{"formula": "ZrAs2SeS4", "sg": "No. 5", "case": "spin polarization neglected", "xc": "vdW-DF-cx", "ΔHf [eV per atom]": -0.65}
{"formula": "ScRh3Tl2", "sg": "No. 164", "xc": "r2SCAN", "incompressibility [GPa]": 157}
{"formula": "4H-germanium", "xc": "r2SCAN+rVV10", "calculated E_gap [eV]": 0.28}
{"formula": "double perovskite La2CuRhO6", "xc": "r2SCAN", "largest atomic magnetic moment [Bohr magnetons]": 0.79, "μ_0M_s [T]": 0.19, "absolute spin polarisation at the Fermi level [%]": 100, "magnetic energy difference ΔE = E_other − EFM (lowest-energy other order) [meV per magnetic atom]": 28}